Computed values

[r2SCAN on HSE06 geometries] zinc-blende GaAs (F-43m), Mn on Ga's site, charge 0, spin 2, about C3v symmetry, nucleus: As with 4 Ga at 2.44 to 2.45 Å, 6.21 Å from the atom with the most spin, mean of 6 alike (remark: the isotropic part lacks core polarization; in a test radical the isotropic part was over 25% off the all-electron value): isotropic ⁷⁵As hyperfine coupling a = 6.01 MHz, axial ⁷⁵As hyperfine coupling b (A∥ = a + 2b) = 0.60 MHz